crystal & case & theory & zero-point energy [eV] & harmonic wavenumber [cm-1] \\
\hline
gaseous GaS⁺ & triplet, cation of: gallium monosulfide & ωB97X-D3(BJ) & 0.010 & 166 \\